DFT results

With rigid-ion Morse (force field), we obtain for Sn₃ZrSr₄O₁₂ [P4/m, No. 83] (remark: doubtful: the cell and its end members may not have kept one structure) an enthalpy of mixing ΔH_mix from the I4/mcm end members SrSnO₃ and SrZrO₃ of 0.950 meV atom⁻¹.